Q: What does HSE06 on r2SCAN+rVV10 geometries give for Hf0.5Zr0.5O2 in the tetragonal P42/nmc structure with Cr replacing 12.5% of the cations, charge-balanced by vacancies on 3.12% of the O sites (fully relaxed Hf14Zr14Cr4O62 supercell, one special quasi-random structure) (remark: not checked against measurements; the tetragonal cell is distorted, and is tetragonal only on average)?
A: The highest filled level relative to the polar Pca21 phase's (aligned at the anions) is 0.17 eV and the lowest empty level relative to the polar Pca21 phase's (aligned at the anions) is 0.25 eV.

Q: What does a mean-field microkinetic model on optB88-vdW//rev-vdW-DF2 (worse than guessing on published processes) give for ABC-type thermal Ir ALD on Ir(111) (A = Ir(hfac)(CO)2, B = O2, C = NH3) (doses: 10 Pa for 2 s then 100 Pa for 10 s then 100 Pa for 10 s, with 5 s purges, hfac: hexafluoroacetylacetonate) (remark: this model missed its lab check; the model has no sink for the precursor's carbon, so any that stays limits growth; self-limited growth, with solid C favoured)?
A: The net Ir growth per cycle (200 °C) is 0.55 atoms/nm².

Task: estimate the r2SCAN on r2SCAN+rVV10 geometries result for Si substituting for Hf paired with an O vacancy at the 180° domain wall on (100) in polar orthorhombic (Pca2₁) Hf0.5Zr0.5O2 (cation-ordered with planes alternating along c, tetragonal motif reversed, polar layers in registry, wall area per complex 51 Å², charge state 0, constituents at (0, 0, 0) and (0.25, -0.25, 0.25) in the nonpolar reference structure, 3-fold site on the O sublattice) (remark: not checked against measurements; the defect partly reverses its neighbours; the wall slides freely from some places).
Answer: binding energy to the wall (positive if they attract) 0.209 eV

Task: estimate the r2SCAN+rVV10 result for the band of the rock of CH3 bonded to C (the 3rd highest in wavenumber of 4 such; 2 modes per cell) at the reacting site after the step AlMe2(OiPr) → AlMe(OiPr)* + Me* on adsorbate-free Ru(0001) (1.0 nm² supercell) (remark: the product may have lower forms).
Answer: share of the named motion in the band 71 %

Q: What does ωB97M-V/SMD//B3LYP-D4 give for the third intermediate in the aqueous cleavage of the Si-O bond of SiF3-OSiH3 (a cluster model of SiO2) by NH2OH (by its O) (3 further explicit waters, etchant at 1 mol/L, associative path; at this point: adduct)?
A: The Si-O Wiberg bond order (bond to the leaving group) is 0.57, the intrinsic atomic orbital charge on the central Si is 1.94 e and the intrinsic atomic orbital charge on the leaving O is -1.03 e.

Q: What does GGA-PBEsol give for C_i at the pure edge dislocation, b = (1/2)⟨111⟩, in W (Im-3m) (b = 1/2⟨111⟩, ξ ∥ ⟨112⟩, (110) glide plane, defect repeated periodically every 7.7 Å along the line)?
A: The distance of its best site from the core's centre is 1.5 Å.

Q: What does rev-vdW-DF2 give for the reaction Mo(N(CH3)2)2* → Mo(N(CH3)2)* + N(CH3)2* on Mo/Si-terminated tetragonal MoSi2(110) (remark: this method missed its lab check)?
A: The activation barrier from the adsorbed reactant is 1.54 eV.

Task: estimate the rev-vdW-DF2 result for Al(N(CH3)2)3 adsorbed on Al/Ni-terminated NiAl(110) precovered with 3.0 (EtCp) per nm² (1.64 nm² surface supercell) (remark: it may split as it lands).
Answer: Al-N bond length within the adsorbate 1.79 Å and C-N bond length within the adsorbate 1.45 Å

Task: estimate the PBEsol on r2SCAN geometries result for Cr_i in Ti2AlC (P6_3/mmc) (remark: not checked against measurements).
Answer: solution energy (against bulk Cr) 2.36 eV

Task: estimate the optB88-vdW//rev-vdW-DF2 result for Hf(NH2)I3(a) → Hf(NH2)I2(a) + I(a) on HfN(100)-Hf/N (remark: this method puts whole depositions too far uphill).
Answer: reaction energy (each species adsorbed separately) 0.53 eV

Q: What does PBEsol ΔSCF on r2SCAN+rVV10 geometries give for a C atom (in CH3O; bonded to 3 H and O) of the adsorbed product of the step OH* + MeOH → OMe* + H2O on hydroxyl-terminated beta-Ga2O3 (010) surface carrying 5.8 OH/nm² at terminal sites and 5.8 OH/nm² at bridging sites (at a coverage of 0.73/nm²) (remark: its lab check passed, but had no case like this; the product may have lower forms)?
A: The core-level C 1s binding energy (from the vacuum level of the adsorbate-free surface, calibrated to one measured line) is 290.81 eV.

Task: estimate the HSE06 on r2SCAN geometries result for Ti_Al at an a-type edge threading dislocation in AlN (P6_3mc) (Burgers vector 1/3⟨11-20⟩, line along [0001], glide plane (1-100), core structure: 4 ring, one defect per 10.0 Å of line) (remark: not checked against measurements).
Answer: most stable charge state (at the core, Fermi level at mid-gap) 0.00 e, most stable charge state (in the bulk, Fermi level at mid-gap) 1 e, transition level above the bulk valence band (+1/0, at the core) 2.49 eV, transition level above the bulk valence band (+1/0, in the bulk) 3.54 eV and transition level above the bulk valence band (0/-1, in the bulk) 4.93 eV

Task: estimate the optB88-vdW//rev-vdW-DF2 result for the reaction Al(CH3O)(CH3)2* → Al(CH3)2* + CH3O* on Al-terminated D0₂₃-ZrAl3(110) (remark: this method puts whole depositions too far uphill).
Answer: reaction energy (each species adsorbed separately) 0.22 eV

Q: What does r2SCAN with HSE06 band edges give for Ag_i in HfZrO4 (P2_1) (ordered phase of the alloy, optimal growth conditions for incorporation, Ag chemical potential 0 eV relative to its elemental reference) (remark: a lower state may be missing; not checked against measurements)?
A: The formation energy with Fermi level at valence band top (charge +3) is 0.45 eV, the formation energy with Fermi level at valence band top (charge +2) is 1.42 eV, the formation energy with Fermi level at valence band top (charge +1) is 2.84 eV, the formation energy with Fermi level at valence band top (charge 0) is 7.38 eV and the formation energy with Fermi level in mid gap is 5.69 eV.

Q: What does HSE give for the H_i-N_B associate in h-BN (expt. lattice, q = 0, sym. Cs)?
A: The bond length H-N (at the defect) is 1.002 Å, the distance H···N (to the nearest acceptor that the defect's H faces) is 1.99 Å and the mean distance from N to 2 N neighbours (for the defect's N) is 1.403 Å.

Task: estimate the G0W0@ωB97X-D3(BJ)//ωB97X-D3(BJ) result for gaseous LuMe2 (name: dimethyllutetium) (remark: not checked against measurements).
Answer: binding energy of occupied level 7 (counted from the highest, with levels of like energy grouped) 13.3 eV, binding energy of occupied level 8 (counted from the highest, with levels of like energy grouped) 15.8 eV, binding energy of occupied level 9 (counted from the highest, with levels of like energy grouped) 16.0 eV, binding energy of occupied level 10 (counted from the highest, with levels of like energy grouped) 21.0 eV, binding energy of occupied level 11 (counted from the highest, with levels of like energy grouped) 35.7 eV and binding energy of occupied level 12 (counted from the highest, with levels of like energy grouped) 36.2 eV

Task: estimate the LDA on r2SCAN+rVV10 geometries result for a free-standing (001) slab of polar orthorhombic (Pca21) ZrO2 with 6 cation layers (polar axis along c, under +1.5% biaxial strain, 1 OH⁻ adsorbed on the positive surface and 1 H⁺ on the negative surface per 27 Å² cell) (remark: not checked against measurements; rough, as the bare film leaves this phase).
Answer: energy change from the bare film (per pair of charges put on the faces, taking up H2O, negative if favorable) -1.496 eV

Task: estimate the GGA-PBEsol result for the band of the twist of NH2 bonded to Hf and Si (mixed with the wag of NH2 bonded to Hf and Si; the higher in wavenumber of 2 such; one mode per cell) at the reacting site before the step N-H* + N-Hf(NH2)3* → (N)2Hf(NH2)2* + NH3 (earlier: HfCl4 binds at N-H and loses Cl as HCl, then NH3 replaces the grafted group's Cl with NH2, releasing HCl (three times)) on β-Si3N4(0001) with NH2 and NH coverages of 6.0 and 6.0 nm⁻² (1.5 nm² supercell) (remark: not checked against measurements; rough, from few k-points).
Answer: infrared intensity (per cell, summed over both in-plane directions) 57 km/mol

Task: estimate the RPBE result for a regular Si-O bond near the interface of SiO2 on Si(001) (0.7 Å into the amorphous SiO2 from interface 1, total charge 0, reaction: among the atoms of Si-O + HCl, a step that breaks Cl-H and forms Si-Cl and O-H) (remark: one path at one site in one model; a more direct path may be much lower; not checked against measurements).
Answer: energy of the transition state relative to the neutral site alone and HCl in the gas 2.11 eV

Task: estimate the DD-RSH-CAM result for Pt_i in ZnO.
Answer: distance from the Pt atom to its nearest neighbour, O (charge +1) 1.90 Å and distance from the Pt atom to its nearest neighbour, O (charge 0) 1.99 Å

Task: estimate the HSE result for a regular Ge-Ge bond with added O near the interface of GeO2 on Ge(001) (1.1 Å into the Ge from interface 1) (remark: one site in one model; not checked against measurements).
Answer: binding energy (positive if bound) relative to a free O atom (charge 0 before and after) 5.01 eV, binding energy (positive if bound) relative to a free O atom (Fermi level at the VBM of Ge) 5.01 eV, binding energy (positive if bound) relative to a free O atom (Fermi level at mid-gap of Ge) 5.01 eV and binding energy (positive if bound) relative to a free O atom (Fermi level at the CBM of Ge) 5.01 eV

Q: What does ωB97M-V//ωB97X-D3(BJ) give for the gas-phase dissociative electron attachment e⁻ + CoCp(CO)(SMe2) → Co(CO)(SMe2) + Cp⁻ (remark: not checked against measurements; the double hybrid and the other functionals disagree; a ground state's spin is unsure)?
A: The thermochemical threshold energy at 0 K is 1.27 eV.

Task: estimate the HSE06-D3(BJ)//r2SCAN+rVV10 with a ωB97M-V cluster correction result for the reaction O-H* + O-Al(OH)2* → (O)2Al(OH)* + H2O (condensation; following O-H* + AlMe3 → O-AlMe2* + CH4 and then O-AlMe2* + H2O → O-AlMe(OH)* + CH4 and then O-AlMe(OH)* + H2O → O-Al(OH)2* + CH4; the grafted Al is bonded to one O and one OH of the surface) on amorphous SiO2 with 4.1 OH per nm² (1.45 nm² cell) (remark: not checked against measurements; one patch of a glass that a learned potential made).
Answer: activation barrier 0.70 eV, reverse barrier (from the adsorbed products) 0.67 eV and overall barrier (largest rise from any state to a later one, desorption included) 1.53 eV

Task: estimate the r2SCAN+rVV10 result for a boron adatom on copper (110) (remark: not checked against measurements; the adatom is metastable, as it's lower once it enters or rearranges the surface).
Answer: adsorption energy from the free atom (negative if bound) -5.308 eV

Q: What does HSE06 ΔSCF on r2SCAN+rVV10 geometries give for a Ru atom (bonded to 4 O) of intact adsorbed RuO4 on bare InP(110) (coverage 0.68 per nm²) (remark: its lab check passed, but had no case like this; partly dissociated, with a bond stretched by over 18%; its calibration, in a metal, may not carry over; at best metastable, as a reacted form is lower; less sure, as electrons probably drifted into a level that the hole pulls down; less sure for a transition metal in a compound)?
A: The core-level Ru 3d5/2 binding energy (from the vacuum level of the adsorbate-free surface, calibrated to one measured line) is 287.41 eV.

Task: estimate the ωB97M-V//ωB97X-D3(BJ) result for the gas-phase abstraction Rh(acac)(cod) + CH3 → Rh(CH3C(O)CHC(CH2)O)(cod) + CH4 (acac: acetylacetonate, cod: 1,5-cyclooctadiene).
Answer: Eckart tunneling factor at the highest transition state (100 °C) 7.6, Eckart tunneling factor at the highest transition state (200 °C) 3.3, Eckart tunneling factor at the highest transition state (300 °C) 2.2 and Eckart tunneling factor at the highest transition state (400 °C) 1.8

Q: What does optB86b-vdW on r2SCAN geometries give for vacancy-mediated chromium diffusion in RuTi (Pm-3m) (on the Ru sublattice, in a pair with one Ru vacancy) (remark: not checked against measurements)?
A: The solute-vacancy binding energy (positive if they attract) is -0.08 eV.

Q: What does HSE give for the Li_Ga-Fe_Ga associate in GaN (charge +1, spin 3, about Cs symmetry, nucleus: Fe with 4 N at 1.84 to 1.95 Å, part of the defect and with the most spin) (remark: transition-metal guests' couplings missed their lab check; may be spin-contaminated; the orbital term is left out, and may be large)?
A: The principal ⁵⁷Fe hyperfine value (smallest in size) is -8.40 MHz, the principal ⁵⁷Fe hyperfine value (middle in size) is -9.24 MHz, the principal ⁵⁷Fe hyperfine value (largest in size) is -12.5 MHz and the core-polarization part of the isotropic ⁵⁷Fe hyperfine coupling is -20.8 MHz.

Q: What does HSE give for P_i in MgZnO2 (Pmc2_1) (chemically ordered alloy) (remark: this charge state isn't settled)?
A: The distance from the P atom to its nearest neighbour, O (charge +5) is 1.53 Å, the distance from the P atom to its nearest neighbour, O (charge +3) is 1.58 Å, the distance from the P atom to its nearest neighbour, O (charge +1) is 1.58 Å, the distance from the P atom to its nearest neighbour, O (charge 0) is 1.58 Å and the distance from the P atom to its nearest neighbour, O (charge -1) is 1.70 Å.

Q: What does r²SCAN give for LuCu2 (Imma)?
A: The lattice constant a is 4.2166 Å, the lattice constant b is 6.5895 Å and the lattice constant c is 7.1609 Å.

Q: What does PBEsol on r2SCAN geometries give for vacancy-mediated cadmium diffusion in Ti2N (P4_2/mnm) (on the Ti sublattice, in a pair with one Ti vacancy) (remark: not checked against measurements; the host rearranges differently round the pair and the lone vacancy)?
A: The solute-vacancy binding energy (positive if they attract) is 1.15 eV.

Q: What does harmonic transition-state theory on r2SCAN+rVV10//rev-vdW-DF2 give for the reaction H2O2* → 2 OH* on Rh(111) precovered with 9.9 CO per nm² (1.01 nm² cell) (remark: the same calculation in rev-vdW-DF2 missed its lab check on clean surfaces' barriers; any barrier to entering the layer is left out; the slab's lower magnetic state isn't used)?
A: The log10 of the reaction probability per collision from the gas (300 °C, if the layer doesn't block it) is 0.0.